Q: What does r²SCAN+D3(BJ) give for a neutral gold-on-gallium antisite defect (next to 1 Au and 4 Te) in AuGaTe₂ [P1, triclinic] (pure-element reservoirs, 32-atom supercell)?
A: The E_f is 1.41 eV.

Task: estimate the r²SCAN+rVV10 result for a neutral P-on-V antisite (site 2 of 2) in VPO4F [P-1] (28-atom cell, from the pure elements).
Answer: E_f 3.01 eV

Q: What does HSE06 give for a neutral Si vacancy (site 6 of 8) in Ir3PtNi4Si8 [Pm] (32-atom cell, from the pure elements) (remark: doubtful: it includes the strain energy of another functional's geometry)?
A: The E_f is 2.52 eV.

Task: estimate the MACE-MPA-0 (machine-learned potential) result for a neutral arsenic-on-tin antisite defect in Y₁₀Sn₃As₃ [P6̄2m, hexagonal] (pure-element reservoirs, 32-atom supercell).
Answer: E_f -0.83 eV

Q: What does PBEsol give for the neutral gallium vacancy (site 1 of 3) in Co₆Ga₅Ge [Cmmm, orthorhombic] (pure-element reservoirs, 36-atom supercell)?
A: The E_f is 1.46 eV.

Q: What does r²SCAN give for a neutral tellurium-on-selenium antisite defect in Cd₂ZnSeTe₂ [I4̄m2, tetragonal] (pure-element reservoirs, 30-atom supercell)?
A: The E_f is 0.41 eV.

Task: estimate the HSE06 result for a neutral As vacancy in YScAsSe [R3m] (28-atom cell, from the pure elements) (remark: doubtful: it includes the strain energy of another functional's geometry).
Answer: E_f 4.10 eV

Task: estimate the r²SCAN+D3(BJ) result for neutral interstitial fluorine in Ga₆P₃As₂Sb [Pm, monoclinic] (pure-element reservoirs, 24-atom supercell).
Answer: E_f -1.79 eV

Task: estimate the PBEsol result for a neutral native oxygen interstitial in SrMnTeO₆ [P312, trigonal] (pure-element reservoirs, 27-atom supercell).
Answer: E_f 1.60 eV

Q: What does PBEsol give for the neutral tungsten vacancy (site 1 of 8) in ordered W₀.₆₈₇₅Mo₀.₃₁₂₅ [Pm, monoclinic] (32-atom cell, W-rich growth conditions) (remark: doubtful)?
A: The E_f is 3.40 eV.

Task: estimate the r²SCAN-L result for a neutral K vacancy (10-fold site) in K4W2OCl10 [I4/mmm] (34-atom cell, from the pure elements) (remark: doubtful: it includes the strain energy of another functional's geometry).
Answer: E_f 2.65 eV

Q: What does optB88-vdW give for a neutral S vacancy (site 2 of 5) in CdZn5S5Se [Cm] (36-atom cell, from the pure elements) (remark: doubtful: it includes the strain energy of another functional's geometry)?
A: The E_f is 3.36 eV.

Q: What does PBEsol give for the neutral strontium vacancy in Sr₂Au₄AlSn₃ [P4̄m2, tetragonal] (pure-element reservoirs, 30-atom supercell)?
A: The E_f is 3.38 eV.

Q: What does mBEEF give for a neutral Zn-on-Cd antisite (site 1 of 3) in Cd3HgZnS5 [P1] (30-atom cell, from the pure elements) (remark: doubtful: it includes the strain energy of another functional's geometry)?
A: The E_f is -0.23 eV.

Task: estimate the LDA result for the neutral tellurium vacancy (site 4 of 5) in Mg₂Zn₄SeTe₅ [P3m1, trigonal] (pure-element reservoirs, 36-atom supercell) (remark: doubtful: it includes the strain energy of another functional's geometry).
Answer: E_f 3.96 eV

Task: estimate the HSE06 result for the neutral aluminum vacancy (site 1 of 3) in ScGa₄Al₃N₈ [Cm, monoclinic] (pure-element reservoirs, 32-atom supercell) (remark: doubtful: the cell, or its vacuum, may be too small for this result).
Answer: E_f 8.65 eV

Q: What does PET-OMat-S (machine-learned potential) give for a neutral B interstitial in Zr5Rh2Pt [Fmmm] (32-atom cell, from the pure elements)?
A: The E_f is -0.06 eV.

Q: What does r²SCAN give for neutral interstitial nitrogen in YNi₁₁Si [C2/m, monoclinic] (pure-element reservoirs, 26-atom supercell) (remark: doubtful)?
A: The E_f is -0.11 eV.

Task: estimate the r²SCAN result for the neutral yttrium vacancy in Y₂CrMnO₆ [P2₁/c, monoclinic] (pure-element reservoirs, 40-atom supercell) (remark: not the ground state).
Answer: E_f 8.50 eV

Q: What does SevenNet-l3i5+D3(BJ) (machine-learned potential) give for a neutral Bi interstitial in Sr4Bi2O [P21/m] (28-atom cell, from the pure elements) (remark: doubtful: it relaxed to a cell whose proportions differ from the given one's by over 8%)?
A: The E_f is 0.14 eV.

Task: estimate the r²SCAN+rVV10 result for the neutral tin vacancy (site 1 of 2) in PbSnO₃ [C2/c, monoclinic] (pure-element reservoirs, 40-atom supercell).
Answer: E_f 6.98 eV

Task: estimate the MACE-MPA-0 (machine-learned potential) result for a neutral W vacancy in HfNb2WN4 [P-6m2] (32-atom cell, from the pure elements).
Answer: E_f -2.06 eV

Task: estimate the GAM result for the neutral cobalt vacancy (6-fold site) in Co₅NiS₈ [I4̄m2, tetragonal] (pure-element reservoirs, 28-atom supercell).
Answer: E_f 1.47 eV

Q: What does PBEsol give for a neutral tantalum-on-hafnium antisite defect in HfTa₂C₂ [Immm, orthorhombic] (pure-element reservoirs, 35-atom supercell)?
A: The E_f is 0.66 eV.

Q: What does OFR2 give for the neutral platinum vacancy in CaLa₂Pt₂ [P4/mbm, tetragonal] (pure-element reservoirs, 30-atom supercell) (remark: doubtful: it includes the strain energy of another functional's geometry)?
A: The E_f is 2.54 eV.

Q: What does PET-OMat-S (machine-learned potential) give for a neutral silicon-on-titanium antisite defect (site 1 of 2) in Ti₂VSi₃ [Amm2, orthorhombic] (pure-element reservoirs, 36-atom supercell)?
A: The E_f is 0.94 eV.

Q: What does r²SCAN+rVV10 give for a neutral Ti-on-Ta antisite in TiTaCo3Cu [R3m] (24-atom cell, from the pure elements)?
A: The E_f is -0.20 eV.

Q: What does HSE06 give for a neutral silicon-on-cobalt antisite defect (next to 8 Co) in Co₃Si [Fm3̄m, cubic] (32-atom cell, Co-rich growth conditions) (remark: doubtful: it includes the strain energy of another functional's geometry)?
A: The E_f is -1.33 eV.

Q: What does HSE06 give for the neutral platinum vacancy (site 3 of 4) in Hf₂TiPt₉ [P4/mmm, tetragonal] (pure-element reservoirs, 24-atom supercell) (remark: doubtful: it includes the strain energy of another functional's geometry)?
A: The E_f is 2.61 eV.

Task: estimate the PBEsol result for a neutral Pb vacancy (next to 3 S and 3 Te) in Pb3S2Te [P-1] (24-atom cell, from the pure elements).
Answer: E_f 2.01 eV

Task: estimate the PBEsol result for a neutral copper-on-magnesium antisite defect in MgAu₃Cu [C2/c, monoclinic] (pure-element reservoirs, 30-atom supercell).
Answer: E_f 1.28 eV

Task: estimate the vdW-DF result for the neutral thallium vacancy in RbTlClBr [P4/mmm, tetragonal] (pure-element reservoirs, 32-atom supercell) (remark: doubtful: it includes the strain energy of another functional's geometry).
Answer: E_f 2.91 eV